monoclinic AgBi5Te8 (C2/m); r²SCAN+rVV10; calculated band gap: 0.10 eV